| compound | space group | theory | result |
|---|---|---|---|
| monoclinic Tl2S3 | Cc, #9 | r2SCAN+rVV10 | calculated bandgap 1.28 eV |
| monoclinic SrP3 | C2/m, #12 | HSE | calculated bandgap 0.96 eV |
| hexagonal MnNiGe | P63/mmc | r²SCAN | atomic volume 13.1 Å3/atom |
| monoclinic BeAlH5 | P21, #4 | r²SCAN | modulus of rigidity 31 GPa; elastic modulus 70 GPa |